[r2SCAN+rVV10] ZnO(101̄0) (wurtzite, P6_3mc, bare surface), top Zn atom (originally bonded to 3 O) carrying 2 Cl and 1 CH3CN (the surface has 2 H on its O atoms), 1.34 nm^2 surface supercell (remark: a state may be metastable): Bader charge q of the zinc atom = 1.27 e, Σq_Bader over the ligands = -1.19 e, displacement of the Zn atom away from the surface = 2.19 angstrom, shortest zinc–surface bond length = 1.92 angstrom, remaining back-bond count of the Zn atom to the surface = 1